Calculated properties

crystal; system; functional; In-N distance (bond to the leaving group) [Å]; In-F distance (new bond) [Å]; angle between the new bond and the bond to the leaving group [degrees]
aqueous In–N cleavage intermediate of In(OH)2(H2O)-NHIn(OH)2(H2O) (cluster model for InN) with F⁻ as the attacking species; "3 further explicit waters, etchant at 1 mol/L, a path on which the metal first binds the new group; at this point: with the bond whole and a new group other than water on the metal"; B3LYP-D4/C-PCM; 2.169; 2.142; 91